First-principles data

DFT-r2SCAN gives La2GdSi2(101) [P4/mbm, No. 127] a work function of 3.0 eV.
DFT-r2SCAN gives Hf2ZrCo9(01-12) [R-3m, No. 166] a work function of 4.2 eV.
DFT-r2SCAN gives Cr3Si-type Nb3Sb(211) a work function of 3.8 eV.
DFT-r2SCAN predicts that Mg4CuIn3(103) [P4/mmm, No. 123] has a work function of 3.9 eV.